Simulation summary

[r2SCAN-D4//ωB97X-D3(BJ)] gas-phase dissociative electron attachment e⁻ + Mg(NMe2)(OH) → Mg(NMe2) + OH⁻ (remark: not checked against measurements): thermochemical threshold energy at 0 K = 2.84 eV
[r2SCAN-D4//ωB97X-D3(BJ)] CF2Br⁺ + Br + 2e⁻ channel in electron ionization of gaseous CF2Br2: thermochemical threshold energy at 0 K = 11.07 eV
[PBE0-D3(BJ)//ωB97X-D3(BJ)] dissociative electron attachment to gas-phase AlH(NiPr2) forming NiPr2⁻ and AlH (remark: not checked against measurements): thermochemical threshold energy at 0 K = 1.83 eV
[PBE0-D3(BJ)//ωB97X-D3(BJ)] dissociative (e,2e) reaction of gas-phase S(O)H leading to neutral SH and the O⁺ ion (remark: not checked against measurements): thermochemical threshold energy at 0 K = 18.07 eV
[ωB97M-V//ωB97X-D3(BJ)] gas-phase dissociative ionization e⁻ + ZnMeBr → ZnMe⁺ + Br + 2 e⁻ (remark: not checked against measurements): thermochemical threshold energy at 0 K = 11.32 eV
[CCSD(T)//ωB97X-D3(BJ)] gas-phase ion-pair formation e⁻ + SnH2(OMe) → SnH(OMe)⁺ + H⁻ + e⁻ (remark: not checked against measurements): thermochemical threshold energy at 0 K = 9.37 eV
[r2SCAN-D4//ωB97X-D3(BJ)] gas-phase ion-pair formation e⁻ + BCl(NMe2) → BCl⁻ + NMe2⁺ + e⁻ (remark: not checked against measurements; a ground state's spin is unsure; the ion is taken intact, though it has a lower isomer): thermochemical threshold energy at 0 K = 12.27 eV
[B2GP-PLYP-D3(BJ)//ωB97X-D3(BJ)] gas-phase dissociative electron attachment e⁻ + TaCl4(OEt) → TaCl4 + OEt⁻ (remark: not checked against measurements): thermochemical threshold energy at 0 K = 2.68 eV
[B2GP-PLYP-D3(BJ)//ωB97X-D3(BJ)] dissociative electron attachment to gas-phase ZrFCl3 yielding F⁻ and ZrCl3 (remark: not checked against measurements): thermochemical threshold energy at 0 K = 3.14 eV
[B2GP-PLYP-D3(BJ)//ωB97X-D3(BJ)] gas-phase dissociative ionization e⁻ + GaMe2(SiH3) → GaMe2⁺ + SiH3 + 2 e⁻ (remark: not checked against measurements): thermochemical threshold energy at 0 K = 8.81 eV
[ωB97M-V//ωB97X-D3(BJ)] the gas-phase dissociative ionization e⁻ + MnO(OH)2 → Mn(OH)2 + O⁺ + 2 e⁻ (remark: not checked against measurements; the double hybrid and the other functionals disagree): thermochemical threshold energy at 0 K = 16.66 eV
[B2GP-PLYP-D3(BJ)//ωB97X-D3(BJ)] gas-phase DEA pathway of Os(OH)4 with Os(OH)3⁻ as the ionic fragment and OH as the neutral fragment (remark: not checked against measurements; a ground state's spin is unsure): thermochemical threshold energy at 0 K = 1.84 eV
[B2GP-PLYP-D3(BJ)//ωB97X-D3(BJ)] gas-phase ion-pair formation e⁻ + RuCp(SiH3)(CO) → RuCp(SiH3)⁻ + CO⁺ + e⁻ (remark: not checked against measurements; a ground state's spin is unsure; spin-contaminated): thermochemical threshold energy at 0 K = 16.22 eV
[PBE0-D3(BJ)//ωB97X-D3(BJ)] WCl2⁺ + S + 2e⁻ channel in electron ionization of gaseous WSCl2 (remark: not checked against measurements; a ground state's spin is unsure): thermochemical threshold energy at 0 K = 13.53 eV
[CCSD(T)//ωB97X-D3(BJ)] the gas-phase ion-pair formation e⁻ + GaF → Ga⁺ + F⁻ + e⁻ (remark: not checked against measurements): thermochemical threshold energy at 0 K = 8.62 eV
[PBE0-D3(BJ)//ωB97X-D3(BJ)] gas-phase ion-pair formation e⁻ + Ir(C5Me5)(C2H4)2 → Ir(C2H4)2⁻ + C5Me5⁺ + e⁻ (remark: not checked against measurements): thermochemical threshold energy at 0 K = 9.74 eV